Calculated properties

DFT (PBE) run on 4H-SiC [P63mc], -1.2% biaxial strain in the (0001) plane finished: lowest zone-centre optic mode frequency (negative when imaginary) = 190.6 cm-1, average high-frequency dielectric constant = 7.080; vs observed: unstrained SiC (4H, P63mc): electronic permittivity 6.78 (along c)
MEAM (force field) run on α-Ti [P63/mmc], -0.5% biaxial strain in the (0001) plane finished: lowest zone-centre optic mode frequency (negative when imaginary) = 134.3 cm-1
r2SCAN meta-GGA run on MoN3W2 [P-6m2] finished: lowest zone-centre optic mode frequency (negative when imaginary) = 85.49 cm-1
MACE-MPA-0 (machine-learned potential) run on MoN4Ti2Zr [P4/mmm] finished: lowest zone-centre optic mode frequency (negative when imaginary) = 95.66 cm-1
PET-OMat-S+D3(BJ) (machine-learned potential) run on BrCdNZn [R3m] finished: lowest zone-centre optic mode frequency (negative when imaginary) = 36.66 cm-1
DFT (PBE) run on InNaO2 [R-3m], +1.6% biaxial strain in the (0001) plane finished: lowest zone-centre optic mode frequency (negative when imaginary) = 134.3 cm-1, average high-frequency dielectric constant = 4.036, zero-frequency electronic refractive index (directional average) = 2.009
r2SCAN meta-GGA run on Al2PSb [P3m1], on the lattice of Al2AsSb finished: lowest zone-centre optic mode frequency (negative when imaginary) = 81.44 cm-1
SevenNet-0+D3(BJ) (machine-learned potential) run on C7GeSi6 [R3m] finished: lowest zone-centre optic mode frequency (negative when imaginary) = 90.67 cm-1
DFT (PBEsol) run on 3R-AgO2Sc finished: lowest zone-centre optic mode frequency (negative when imaginary) = 96.27 cm-1, average high-frequency dielectric constant = 6.084, zero-frequency electronic refractive index (directional average) = 2.466, signed birefringence (nε − nω) = -0.127
GFN1-xTB (tight binding) run on GeSi [Pmma], +1.2% uniaxial strain along [001] finished: lowest zone-centre optic mode frequency (negative when imaginary) = 84.54 cm-1
DFT (PBE) run on Ruddlesden-Popper Ba2O4Zr finished: lowest zone-centre optic mode frequency (negative when imaginary) = 78.37 cm-1, average high-frequency dielectric constant = 4.486, zero-frequency electronic refractive index (directional average) = 2.118, signed birefringence (nε − nω) = 0.028
DFT (PBEsol) run on ClF6K2Pb [Fm-3m] finished: lowest zone-centre optic mode frequency (negative when imaginary) = -107.0 cm-1
MACE-MPA-0 (machine-learned potential) run on CGe5 [P-62m] finished: lowest zone-centre optic mode frequency (negative when imaginary) = 71.81 cm-1
PET-OMat-S (machine-learned potential) run on zinc-blende MnN [F-43m], +2% biaxial strain in the (110) plane finished: lowest zone-centre optic mode frequency (negative when imaginary) = 543.0 cm-1
DFT (PBEsol) run on seifertite (SiO2) [Pbcn] finished: lowest zone-centre optic mode frequency (negative when imaginary) = 344.2 cm-1, average high-frequency dielectric constant = 3.533, zero-frequency electronic refractive index (directional average) = 1.879; vs observed: SiO2 (amorphous): electronic permittivity 2.1; SiO2 (quartz, P3121): refractive index 1.5 (rounded)
DFT (PBE) run on CaMnSb2 [I4/mmm] (remark: not the ground state) finished: lowest zone-centre optic mode frequency (negative when imaginary) = -60.78 cm-1
DFT (PBE) run on O4ScTa [P-4m2] finished: lowest zone-centre optic mode frequency (negative when imaginary) = -134.9 cm-1, average high-frequency dielectric constant = 6.030
DFT (PBEsol) run on GaIn2Sb3 [I-4m2] finished: lowest zone-centre optic mode frequency (negative when imaginary) = 32.91 cm-1
rigid-ion Morse (force field) run on Ruddlesden-Popper O4Sr2Ti [I4/mmm] finished: lowest zone-centre optic mode frequency (negative when imaginary) = 108.4 cm-1
DFT (PBEsol) run on GeHfO4 [P-4m2] finished: lowest zone-centre optic mode frequency (negative when imaginary) = -69.26 cm-1
SevenNet-l3i5 (machine-learned potential) run on F4LiSc [R-3m] finished: lowest zone-centre optic mode frequency (negative when imaginary) = -140.1 cm-1
CHGNet 0.3.0 (machine-learned potential) run on AlBN2 [P3m1], +2.4% uniaxial strain along [0001], other dimensions held finished: lowest zone-centre optic mode frequency (negative when imaginary) = -246.7 cm-1
vdW-DF-C09 run on 1T-TiSe2 [P-3m1] finished: lowest zone-centre optic mode frequency (negative when imaginary) = 142.4 cm-1
DFT (PBEsol) run on Bi2SeTe2, isolated sheet, +0.8% biaxial strain in its plane finished: lowest zone-centre optic mode frequency (negative when imaginary) = 36.70 cm-1